Computed values

At the PET-OMat-S (machine-learned potential) level, trigonal CoNiCu (P3m1) (ε = -3% along [1-100], all other strain components zero) shows a ΔE vs. the undeformed cell of 10.46 meV per atom and a uniaxial stress (tension positive) of -10.52 GPa.

At the LAK level, rhombohedral CaY2CrO6 (R-3) shows an electronic density of states near the Fermi level (within about 0.2 eV) of 0.517 states/eV per atom, a spin polarization around the Fermi energy of 100 % and a maximum local spin moment of 2.115 μ_B.

According to HSE06@PBE, a sheet of GeBi2Te4 (+0.8% biaxial strain in its plane) has a calculated minimum direct band gap of 1.049 eV.

At the WC level, ScTaO4 (P-4m2) (remark: doubtful: it includes the strain energy of another functional's geometry) shows a heat of formation of -3.36 eV atom⁻¹.

According to GGA-PBEsol, TiC (P63/mmc) has a crystal density of 4.206 g/cm³, a ⟨d_NN⟩ of 2.069 angstrom, a cell length a of 3.583 angstrom, a c-axis lattice parameter of 4.252 angstrom and a mean bond length between the Ti site and its 4 nearest neighbours of 2.083 angstrom. Experiment gives it a = 3.06 Å (hexagonal martensite, deformation-induced martensite). Experiment gives TiC (Fm-3m) a density of 4.94 g/cm³ (theoretical density).

At the DFT-LDA level, beta′-MgAg (remark: without LO-TO splitting) shows a highest Γ-point phonon frequency of 217 cm-1.

According to vdW-DF, ScAlGa2N4 (R3m) (+1.6% biaxial strain in the (0001) plane) has an atomic volume of 10.6 Å3/atom.

At the vdW-DF-cx level, orthorhombic CoNi3 (Cmmm) shows a magnetization M of 0.87 μB per atom. In experiments on Co0.25Ni0.75 (alloy, fcc, Fm-3m), the saturation moment per atom is 0.876 μB (298 K).

At the SevenNet-0 (machine-learned potential) level, zabuyelite (Li2CO3) (C2/c) (+2.4% biaxial strain in the (001) plane) shows a ΔE vs. the undeformed cell of 3.867 meV per atom and an average in-plane stress (σ_xx + σ_yy)/2 (tensile > 0) of 2.515 GPa.

According to PBE+D3(BJ), GeSn3S5Se3 (Pm) (+0.8% biaxial strain in the (001) plane) (remark: doubtful) has a direction-averaged hole mass m_h (harmonic mean) of 0.715 m₀.

According to PET-OMat-S (machine-learned potential), monoclinic Ti5Nb2N7 (C2/m) ((010) plane strained biaxially by +2.25%, remaining dimensions unchanged) has a ΔE vs. the undeformed cell of 19.08 meV per atom and an average in-plane stress (σ_xx + σ_yy)/2 (tensile > 0) of 12.81 GPa.

According to GGA-PBE, Ho3Ni6Ga2 (Im-3m) has a cell length a of 8.856 angstrom.

At the GGA-PBE level, LiRh3 (Imm2) (+1.6% biaxial strain in the (100) plane, other dimensions held) shows a ⟨d_NN⟩ of 2.631 angstrom, a min. Rh–1NN distance of 2.616 angstrom and a maximum distance from Rh to its first-shell neighbors of 2.771 angstrom.

At the PET-OMAD-S+D3(BJ) (machine-learned potential) level, tetragonal ordered CuGa0.5Al0.5S2 (I-4) (under biaxial strain of +2.25% in the (001) plane) shows an atomic volume of 17.9 Å3/atom.

According to SevenNet-0 (machine-learned potential), Mg2STe (P3m1) (+1% biaxial strain in the (0001) plane) has an atomic volume of 28.6 Å3/atom.

According to r²SCAN+rVV10, hexagonal MnNiAl (P6_3/mmc) has an electronic density of states near the Fermi level (within about 0.2 eV) of 0.434 states/eV per atom, a spin polarization around the Fermi energy of -7.19 % and a maximum local spin moment of 3.646 μ_B.

According to GGA-PBE, rhombohedral BaTiO3 has a static k value of 31.5. Experimentally, it has a static permittivity of 500 (trigonal perovskite, 173 to 203 K, approximate, below 100 MHz).

At the r²SCAN level, orthorhombic Pb2ZrSnO6 (Pmm2) shows a maximum distance from Zr to its first-shell neighbors of 2.165 angstrom.

According to HSE, a two-dimensional structure of SnSe2 has an E_vac − E_VBM of 6.59 eV.

At the GLLB-SC level, tetragonal Sr2TiSnO6 (I4/m) (under biaxial strain of -4.5% in the (100) plane) (remark: doubtful) shows a conduction-band effective mass of 0.88 m₀.

At the r²SCAN+D3(BJ)-ATM level, orthorhombic ordered Sn0.25Si0.75O2 (Immm) (under biaxial strain of +3% in the (010) plane) shows an atomic volume of 9.2 Å3/atom.

At the SevenNet-0 (machine-learned potential) level, rhombohedral Ga5Al2SbAs6 (R3m) (remark: without LO-TO splitting) shows a highest Γ-point phonon frequency of 330 cm-1.

According to r²SCAN, hexagonal VMnFe4 (P-6m2) (under biaxial strain of +3% in the (0001) plane) (remark: doubtful) has a calculated VBM–CBM gap of 0.00 eV.

At the GGA-PBE level, rhombohedral ZnSnO3 (R32) (under biaxial strain of -1.2% in the (0001) plane) shows a direction-averaged hole mass m_h (harmonic mean) of 1.627 m₀, a ΔE vs. the undeformed cell of 3.527 meV per atom and an average in-plane stress (σ_xx + σ_yy)/2 (tensile > 0) of -3.768 GPa.